Calculated properties

With HSE06 on r²SCAN+rVV10 geometries, we obtain for Ce-alloyed polar Pca2₁ HfO2 with Ce on 12.5% of cation sites ((001) layer under equibiaxial strain of +2%, one Hf28Ce4O64 special quasi-random cell, domain-wall-free switching through Pbcm with oxygen displaced across the cation layers) a calculated Eg (at the transition state) of 3.45 eV.

With rev-vdW-DF2, we obtain for silicon in-diffusion at Pt(111) (Si coverage 2.1 × 10¹⁴ cm⁻², on-surface → subsurface (to 2.15 Å depth), lowest-energy site for each) (remark: not checked against measurements; a lower route may have been missed; the saddle leads to a state with a displaced host atom) an overall energy barrier without zero-point correction of 0.93 eV, a zero-point vibrational energy (ZPVE) correction to the barrier height of 0 eV and a rate prefactor ν at 300 °C of 3.3e+12 s⁻¹.

With ωB97M-V//ωB97X-D3(BJ), we obtain for gaseous MoH2(EtCp)I a ground-state spin multiplicity of 1.

Calculations on the gas-phase dissociative ionization e⁻ + MoCl4(thf)2 → MoCl4(thf)⁺ + THF + 2 e⁻ (thf: tetrahydrofuran) with B2GP-PLYP-D3(BJ)//ωB97X-D3(BJ) (remark: not checked against measurements) yield a 0 K thermochemical limit for the reaction of 8.62 eV.

Calculations on the recoil ejection of HF from the surface of β-Si3N4 (0001) face with 6.0 NH2 and 6.0 NH per nm², with HF then added at 1.3 per nm² (non-covalently held HF, kicked as one body along the outward normal with 1.511 eV, F depth 0.94 Å from the topmost atom, 1.50 nm² cell, 0 K, one trajectory) with r²SCAN molecular dynamics (remark: may be off, as the trajectory didn't conserve energy well) yield a maximum pull-back force F_max(HF) of 0.63 eV/Å, a HF height relative to its initial position at maximum force of 0.550 angstrom, a polar angle of the HF flight direction upon escape from the surface of 33 °, a surface-parallel component of the HF translational energy at escape of 0.14 eV, an internal kinetic energy E_kin,int of HF on clearing the surface of 0.02 eV and a kinetic energy in the slab upon escape of the HF species of 0.20 eV.

With DFT (r2SCAN), we obtain for a Ga-site vacancy close to the HfO2/GaN(0001) interface (0.9 Å into the GaN from interface 1, the Ga face, (0001), of GaN against HfO2, at a site bonded to 3 N + 1 O, Fermi level at the VBM of GaN, against α-Ga) (remark: one site in one model; includes a wider rearrangement of the stack; not checked against measurements) a defect formation energy E_f for q = 0 of 7.09 eV.

With r²SCAN on HSE06 geometries, we obtain for a N–N defect pair (N(O)–N(O)) in HfO2 (No. 29) (charge -1, spin 1/2, on the O site with 3 Hf at a mean 2.10 Å and the O site with 4 Hf at a mean 2.18 Å, about C1 symmetry, nucleus: N with 3 Hf at 2.10 to 2.17 Å, part of the defect and with the most spin) (remark: this charge is never the stable one; the electron may be partly the host's own; in a test radical the isotropic part was over 25% off the all-electron value) an isotropic hyperfine parameter A_iso of ¹⁴N of 42.8 MHz and a ¹⁴N anisotropic hyperfine constant b (A∥ = a + 2b) of 36.0 MHz.

With LAK on r²SCAN geometries, we obtain for an In atom (bonded to 5 O; to 6 O without the defect; 3.01 Å from the defect) at an O vacancy with one H 3.9 Å away (charge +1; as H on metal; the missing O was bonded to 1 In and 3 Zn; the metals nearest to the vacant site are Zn at 2.0 Å, Zn at 2.1 Å, Zn at 2.4 Å, In at 2.5 Å and In at 3.0 Å) in amorphous In-Ga-Zn oxide (In:Ga:Zn = 3:1:1) (remark: such values missed their lab check, which had only other elements; a learned potential made the glass; the sign means little, as η is near 1) a C_Q(¹¹⁵In) of -232 MHz.

Calculations on the reaction Si-O + H2S → Si-SH + H-O of one molecule with one Si-O bond in a-SiOC (9 at.% C, H-free, Si42C10O64 supercell) (transition state of the attack on Si with 3 O and 1 C neighbours, at one 1.68 Å bond chosen for a low-lying TS, the departing O joined to 2 Si at 125° to the bond) with r²SCAN+rVV10 (remark: the glass is a bond-switching model) yield a magnitude of the imaginary frequency with all other glass atoms fixed of 749 cm⁻¹, a distance of the departing oxygen atom from the attacked silicon atom of 1.97 angstrom, a Si–S_mol distance at the attacked Si of 2.46 angstrom, a d(S_molecule–H_transferred) of 1.53 angstrom and an O(leaving)–H(transferred) distance of 1.31 angstrom.

With DFT (r2SCAN), we obtain for an O atom (bonded to 1 Ga and 2 Zn at 1.81 to 1.90 Å) in amorphous Ga-Zn mixed oxide with a molar Ga-to-Zn ratio of 1:1 (melt-quench model no. 3, without defects) (remark: such values missed their lab check; a learned potential made the glass) a ¹⁷O quadrupolar coupling constant C_Q of 5.25 MHz and an EFG asymmetry parameter η of 0.55.

With r²SCAN+rVV10, we obtain for cation-deficient rocksalt Zn0.67Mg0.33O with 8.33% Al and 4.17% compensating vacancies on the cation sublattice (zero external stress, random alloy modelled by one Zn26Mg16Al4O48 SQS) an effective coordination number of zinc of 5.8, an average bond distance of Zn to its bonded neighbors of 2.113 angstrom, an effective coordination number of magnesium of 5.9, an average bond distance of Mg to its bonded neighbors of 2.092 angstrom, an effective coordination number of aluminum of 5.8 and an average bond distance of Al to its bonded neighbors of 1.941 angstrom.

With LAK on r²SCAN geometries, we obtain for an O atom (bonded to 3 In; 3.73 Å from the defect) at interstitial H (charge -1; as a hydroxyl; nearest metals In at 2.5 Å, In at 2.6 Å, In at 2.6 Å, In at 2.8 Å and In at 2.9 Å) in amorphous In-Zn oxide (In:Zn = 5:1) (remark: such values missed their lab check; a learned potential made the glass; it may ionize in a larger cell; metals trap two of the electrons, and in HSE06 such forms are almost never as stable as charge +1) a ¹⁷O quadrupolar coupling constant C_Q of 3.83 MHz.

With HSE06 (partly with r²SCAN force constants) + T-matrix and Boltzmann transport, we obtain for W on C's site in 4H-SiC (P63mc) (4H polytype, hexagonal (h) C site, charge +3, 1 unpaired electron, W relaxed off the site, like an interstitial beside a vacancy, no free-carrier scattering, 1e20 defects/cm³, averaged over directions) (remark: the same calculation in r2SCAN missed its lab check on dopants that give free carriers; the defect's scattering is probably a little low; leaves out scattering by the defect's spin or reorientation; from a small supercell, whose images affect the defect strongly) a kL (T = 200 K) of 121 W m-1 K-1, a kL (T = 400 K) of 72.9 W m-1 K-1 and a kL (T = 600 K) of 56.9 W m-1 K-1.

Calculations on gaseous SePh2 (name: diphenylselenium) with B2GP-PLYP-D3(BJ)//ωB97X-D3(BJ) (remark: not checked against measurements) yield an ionisation energy (vertical) of 7.67 eV and an adiabatic ionization potential of 7.54 eV.

Calculations on a Br interstitial defect (Br(i)) in Al2Au (No. 225) (lowest-energy site, Br coordinated by 4 Al and 1 Au, host Au pushed off lattice sites) with DFT (r2SCAN) yield a partial charge on bromine from Bader analysis of -1.04 e and a QTAIM atomic basin volume of Br of 29.0 Å³.

Calculations on gaseous GeMe3(dmae) (name: (2-dimethylaminoethoxy)trimethylgermane) with binary-encounter-Bethe (BEB) theory on G0W0 levels//ωB97X-D3(BJ) (remark: not checked against measurements) yield a ⟨σ_ion v⟩ for Maxwellian electrons at kT_e = 2 eV of 7.2e-16 m³/s, a ⟨σ_ion v⟩ for Maxwellian electrons at kT_e = 3 eV of 5.7e-15 m³/s, a ⟨σ_ion v⟩ for Maxwellian electrons at kT_e = 5 eV of 3.8e-14 m³/s and a ⟨σ_ion v⟩ for Maxwellian electrons at kT_e = 10 eV of 2e-13 m³/s.

With ωB97M-V//r²SCAN+rVV10 with a CCSD(T) cluster correction, we obtain for the ligand transfer F* + B(CH3)3 → CH3* + BF(CH3)2, which hands CH3 to a top Si atom (originally bonded to 3 O and 1 F) on α-cristobalite SiO2(101) with an F coverage of 4.9 nm⁻² (A = 1.63 nm² per surface cell) (remark: not checked against measurements) an adsorption energy of the unreacted molecule (negative = exothermic) of -0.32 eV, an energy of the separated products relative to the separated reactants of -0.19 eV, a reaction energy with products still adsorbed, relative to the separated reactants of -0.55 eV and a product desorption energy of 0.36 eV.

With DFT (r2SCAN), we obtain for an In atom (bonded to 5 O; to 6 O without the defect; 2.51 Å from the defect) at an O vacancy (charge +2; the missing O was bonded to 2 In and 1 Ga; nearest metals Ga at 2.0 Å, In at 2.5 Å, In at 3.0 Å, In at 3.2 Å and Ga at 3.4 Å) in amorphous In-Ga mixed oxide with a molar In-to-Ga ratio of 3:1 (remark: not checked against measurements; a learned potential made the glass; includes a lasting rearrangement of the glass; without the cell's charged background, about 0.2 eV higher per unit of positive charge; with the core hole its sign may differ) an In 1s binding energy shift in the initial-state approximation, relative to the In mean in the pristine film of -0.27 eV and an In 1s binding energy shift in the initial-state approximation, relative to the same atom without the defect of -0.06 eV.

With harmonic transition-state theory on optB88-vdW//rev-vdW-DF2, we obtain for Ru(CH2CHCHCH2)(CO)3(a) → Ru(CO)3(a) + CH2CHCHCH2(a) on hydrogen-precovered ruthenium (0001) at 10.1 H nm⁻² (lateral cell area: 1.59 nm²) (remark: the same calculation in rev-vdW-DF2 missed its lab check on clean surfaces' barriers; a ligand is bound by another atom than usual; the barrier may be too high, as the path starts above the reactants' lowest state; the search may have missed a lower arrangement of the layer; no saddle was found on the path; may be too fast, as any rise to the separated fragments isn't counted) a log10 of the forward rate coefficient in s⁻¹ at 200 °C of 6.2, a log10 of the forward rate coefficient in s⁻¹ at 300 °C of 7.7 and a log10 of the forward rate coefficient in s⁻¹ at 400 °C of 8.8.

With r²SCAN on r²SCAN+rVV10 geometries, we obtain for a C atom (bonded to 3 H and N; one of 2 alike) of intact adsorbed HNMe2 on bare a-Al2O3 surface (adsorption density 0.90 nm⁻²) (remark: one small patch, and a learned potential made the glass) a C Bader charge (ground state) of 0.28 e, a Bader charge of C with the core hole (hole charge included) of -0.78 e, an adsorbate Bader electron gain in the core-hole state (overstates charge transfer) of 0.10 and a max–min spread in initial-state C 1s chemical shifts among like atoms of 0.07 eV.

Calculations on an O atom (bonded to 1 In and 3 Zn; 3.33 Å from the defect) at interstitial H (charge -1; as H on metal; nearest metals In at 1.9 Å, In at 2.0 Å, Zn at 2.8 Å, In at 2.9 Å and Zn at 3.1 Å) in amorphous In-Zn mixed oxide with a molar In-to-Zn ratio of 1:2 with LAK on r²SCAN geometries (remark: such values missed their lab check; a learned potential made the glass; usually not the lowest form at this charge; the sign means little, as η is near 1) yield a ¹⁷O quadrupolar coupling constant C_Q of 2.08 MHz.

Calculations on an O–B defect pair (O(As)–B(Ga)) in cubic GaAs (charge 0, spin 1/2, about C3v symmetry, nucleus: As with 1 B at 2.06 Å and 3 Ga at 2.47 to 2.49 Å, 2.06 Å from the atom with the most spin, mean of 3 alike) with hybrid DFT (HSE06) (remark: this charge is never the stable one; the isotropic part lacks core polarization; in a test radical the isotropic part was over 25% off the all-electron value) yield a smallest-magnitude principal value of the ⁷⁵As hyperfine tensor of -29.6 MHz, a ⁷⁵As A-tensor principal value (second largest in magnitude) of -39.2 MHz and a ⁷⁵As principal hyperfine coupling constant of largest magnitude of -44.7 MHz.

Calculations on the reaction Ir(EtCp)(chd)* → Ir(cyclo[C(CHCH3)CHCHCHCH])(chd)* + H* on Ir(111) precovered with 5.6 NH per nm² (1.61 nm² cell, chd: 1,3-cyclohexadiene) with harmonic transition-state theory on optB88-vdW//rev-vdW-DF2 (remark: the same calculation in rev-vdW-DF2 missed its lab check on clean surfaces' barriers; the barrier may be too high, as the path starts above the reactants' lowest state; counts from the reactant's rearranged layer; the top may be too high, as its layer is in a higher form than the reactant's; the search may have missed a lower arrangement of the layer; may be too fast, as any rise to the separated fragments isn't counted) yield a log10 of the probability of reaction per impinging gas molecule at 300 °C, provided the layer does not block it of -9.1.

With r²SCAN+rVV10, we obtain for MgO(100), bare before modification, with each of 5.7 O per nm² replaced by 2 Cl (A = 1.41 nm² per surface cell) (remark: a rebuilt layer, which a real surface needn't reach; from a provisional projection) an initial mean ICOHP of the Mg–O back bonds that survive modification, for surface Mg that ends up lifted and bonded to 5 added Cl of -1.41 eV and a mean ICOHP after surface treatment for the intact magnesium–oxygen back bonds of a lifted surface Mg attached to 5 added Cl of -1.16 eV.